First-principles data

| Crystal | Space group | Case | Functional | Remark | Result |
|---|---|---|---|---|---|
| silicon (Si) | - | vacancy–Zn defect pair (V_{Si}–Zn_{Si}), lowest-energy structure taken separately for each charge | r2SCAN | the spin is unsure | lowest principal elastic dipole moment at charge -2 and EF = Ev (positive sign: defect expands the lattice) -11.1 eV; intermediate principal double-force moment of the defect (elastic dipole, positive = expansive), charge -2, Fermi level at the top of the valence band -4.2 eV; P_max(q = -2, EF = E_VBM), largest eigenvalue of the elastic dipole tensor (positive = expansion) -4.2 eV |
| IGZO (InGaZnO₄) | No. 10 | Fe-for-Ga substitution (Fe_{Ga}), ordered cation arrangement, most stable geometry at each charge q | r2SCAN | the supercell may bias an open shell's anisotropy; not checked against measurements | lowest principal elastic dipole moment at charge +1 and EF = Ev (positive sign: defect expands the lattice) -0.2 eV; intermediate principal double-force moment of the defect (elastic dipole, positive = expansive), charge +1, Fermi level at the top of the valence band 0.9 eV; P_max(q = +1, EF = E_VBM), largest eigenvalue of the elastic dipole tensor (positive = expansion) 2.0 eV |
| wurtzite GaN | P63mc | F on N's site next to a vacancy of N, in the lowest form on its migration path | PBEsol | the pair may not be bound; a rival form or path lies close; not checked against measurements | lowest principal elastic dipole moment at charge +3 and EF = Ev (positive sign: defect expands the lattice) 5.0 eV; intermediate principal double-force moment of the defect (elastic dipole, positive = expansive), charge +3, Fermi level at the top of the valence band 9.6 eV; P_max(q = +3, EF = E_VBM), largest eigenvalue of the elastic dipole tensor (positive = expansion) 12.2 eV |
| alpha-calcium fluoride | - | P interstitial defect (Pᵢ), at the energy minimum of the migration path | HSE06 | a rival form or path lies close; not checked against measurements | lowest principal elastic dipole moment at charge -1 and EF = Ev (positive sign: defect expands the lattice) 16.1 eV; intermediate principal double-force moment of the defect (elastic dipole, positive = expansive), charge -1, Fermi level at the top of the valence band 19.7 eV; P_max(q = -1, EF = E_VBM), largest eigenvalue of the elastic dipole tensor (positive = expansion) 24.1 eV |
| 4H-silicon carbide | - | Ti interstitial defect (Tiᵢ), at the energy minimum of the migration path | r2SCAN | the supercell may bias an open shell's anisotropy; not checked against measurements | lowest principal elastic dipole moment at charge +2 and EF = Ev (positive sign: defect expands the lattice) 9.2 eV; intermediate principal double-force moment of the defect (elastic dipole, positive = expansive), charge +2, Fermi level at the top of the valence band 23.0 eV; P_max(q = +2, EF = E_VBM), largest eigenvalue of the elastic dipole tensor (positive = expansion) 23.0 eV |
| rutile tin dioxide | - | N-for-O substitution (N_{O}), lowest-energy structure taken separately for each charge | r2SCAN | not checked against measurements | lowest principal elastic dipole moment at charge -1 and EF = Ev (positive sign: defect expands the lattice) 3.1 eV; intermediate principal double-force moment of the defect (elastic dipole, positive = expansive), charge -1, Fermi level at the top of the valence band 5.0 eV; P_max(q = -1, EF = E_VBM), largest eigenvalue of the elastic dipole tensor (positive = expansion) 5.9 eV |
| monoclinic hafnia | - | vacancy–F defect pair (V_{O}–F_{O}), at the energy minimum of the migration path | PBEsol | the pair may not be bound; a rival form or path lies close; not checked against measurements | lowest principal elastic dipole moment at charge +3 and EF = Ev (positive sign: defect expands the lattice) -8.8 eV; intermediate principal double-force moment of the defect (elastic dipole, positive = expansive), charge +3, Fermi level at the top of the valence band 1.7 eV; P_max(q = +3, EF = E_VBM), largest eigenvalue of the elastic dipole tensor (positive = expansion) 8.8 eV |
| low quartz (silica) | - | Li interstitial defect (Liᵢ), lowest-energy structure taken separately for each charge | DD-r2SCAN | not checked against measurements | lowest principal elastic dipole moment at charge +1 and EF = Ev (positive sign: defect expands the lattice) -0.2 eV; intermediate principal double-force moment of the defect (elastic dipole, positive = expansive), charge +1, Fermi level at the top of the valence band 0.9 eV; P_max(q = +1, EF = E_VBM), largest eigenvalue of the elastic dipole tensor (positive = expansion) 1.9 eV |
| Si2N2O | Cmc21 | Co on Si's site, in its lowest form at each charge | HSE06 | the supercell may bias an open shell's anisotropy; not checked against measurements | lowest principal elastic dipole moment at charge -2 and EF = Ev (positive sign: defect expands the lattice) 9.2 eV; intermediate principal double-force moment of the defect (elastic dipole, positive = expansive), charge -2, Fermi level at the top of the valence band 13.9 eV; P_max(q = -2, EF = E_VBM), largest eigenvalue of the elastic dipole tensor (positive = expansion) 18.4 eV |
| β-silicon nitride | No. 176 | Au interstitial defect (Auᵢ), lowest-energy structure taken separately for each charge | DD-r2SCAN | not checked against measurements | lowest principal elastic dipole moment at charge +1 and EF = Ev (positive sign: defect expands the lattice) 3.3 eV; intermediate principal double-force moment of the defect (elastic dipole, positive = expansive), charge +1, Fermi level at the top of the valence band 10.0 eV; P_max(q = +1, EF = E_VBM), largest eigenvalue of the elastic dipole tensor (positive = expansion) 10.0 eV |
| zinc-blende boron nitride | - | N vacancy (V_{N}), lowest-energy structure taken separately for each charge | DD-r2SCAN | not checked against measurements | algebraically smallest eigenvalue of Pij, the elastic dipole tensor, in the 0 charge state (positive if the crystal expands) -8.7 eV; median of the three elastic dipole tensor eigenvalues for the defect with charge 0 (positive when the crystal tends to expand) -8.7 eV; maximum eigenvalue of the elastic dipole tensor Pij for q = 0 (positive = expansive) 8.0 eV |
| gallium arsenide (GaAs) | - | H–N defect pair (Hᵢ–N_{As}), lowest-energy structure taken separately for each charge | DD-r2SCAN | - | algebraically smallest eigenvalue of Pij, the elastic dipole tensor, in the 0 charge state (positive if the crystal expands) -9.9 eV; median of the three elastic dipole tensor eigenvalues for the defect with charge 0 (positive when the crystal tends to expand) -9.9 eV; maximum eigenvalue of the elastic dipole tensor Pij for q = 0 (positive = expansive) 4.2 eV |